PET-OMat-S (machine-learned potential) predicts that a neutral Zn interstitial in ZnSnAs2 (space group P3m1) (36-atom cell, from the pure elements) has a defect formation enthalpy ΔH$_{f}$ of 0.72 eV.
LDA gives a neutral Te-on-Ga antisite (site 2 of 3) in InGa3TeSe3 (space group P3m1) (under +2% of biaxial strain in the (0001) plane (on the ordered crystal's own axes), 32-atom cell, from the pure elements) (remark: doubtful: it includes the strain energy of another functional's geometry) a defect formation enthalpy ΔH$_{f}$ of 2.14 eV.